{"compound": "RbZnP", "space_group": "P63/mmc", "method": "WC", "hole eff. mass (directional harmonic avg.) [m0]": 0.177}
{"compound": "B5As2P3", "space_group": "R3m", "method": "PBEsol", "hole eff. mass (directional harmonic avg.) [m0]": 0.275, "Voigt–Reuss–Hill shear modulus [GPa]": 147.5, "Young's modulus (Voigt–Reuss–Hill average) [GPa]": 337.1, "elastic stiffness c11 [GPa]": 367.2, "elastic stiffness c12 [GPa]": 60.75}
{"compound": "RbCsPtF6", "space_group": "P312", "method": "r2SCAN", "remark": "doubtful", "hole eff. mass (directional harmonic avg.) [m0]": 7.600}
{"compound": "Pb3SrNb2O9", "space_group": "P-3m1", "method": "AM05", "remark": "doubtful", "hole eff. mass (directional harmonic avg.) [m0]": 2.654}